Simulation summary

crystal & space group & functional & result \\
\hline
SrYBr5 & #11 & r2SCAN+rVV10 & conduction-band effective mass along b 6.3 mₑ; effective electron mass at 3° to the a direction 7.2 mₑ; me* (3° from c*) 44 mₑ \\
LaCm3O4Br4 & Amm2 & r2SCAN+rVV10 & electron mass parallel to the a-axis 1.1 mₑ; conduction-band effective mass along b 1.7 mₑ; effective electron mass in the c direction 4.3 mₑ \\
MnSnWO6 & #163 & r2SCAN+U & ab-plane effective electron mass 0.58 mₑ \\
Ti4Fe8GeSi3 & R-3m & DFT-r2SCAN & ab-plane effective electron mass 2.1 mₑ; effective electron mass in the c direction 2.1 mₑ \\